Calculated properties

## Ba₂TiPbO₆ (Amm2, orthorhombic)
DFT (PBEsol) results
remark: doubtful
direction-averaged hole mass mh (harmonic mean): 0.899 m0

## CsKFe₄As₄ (Cmmm, orthorhombic), -2.25% uniaxial deformation along [100], cell otherwise fixed
DFT (PBE) results
electronic density of states near the Fermi level (within about 0.2 eV): 0.781 states/eV per atom
DOS spin polarization near EF: -62.26 %
largest local magnetic moment (spin contribution): 0.972 μB
E(ε) − E(0): 3.397 meV per atom
uniaxial normal stress (compression negative): -2.234 GPa

## ordered InAs₀.₅Sb₀.₅ (P4̄m2, tetragonal), using the In₂PSb cell parameters
r2SCAN meta-GGA results
incompressibility: 63 GPa

## ThCdSe₃ (Cmcm, orthorhombic)
DFT (PBEsol) results
cell volume per atom: 25.0 A^3/atom

## ordered AlAs₀.₅Sb₀.₅ (P3m1, trigonal)
PBE+D3 results
direction-averaged hole mass mh (harmonic mean): 0.235 m0

## Eu2SrWO6 (I4/m)
PBE+U results
lattice parameter a: 5.954 Å
unit-cell parameter c: 8.660 Å

## Pt2AuAg (C2/m), +3.38% shear strain between [100] and [010]
EAM (force field) results
E(ε) − E(0): 1.963 meV per atom
shear stress: 1.189 GPa

## alpha-caesium antimony chloride (P321, trigonal)
DFT (PBEsol) results
E_form: -1.48 eV/atom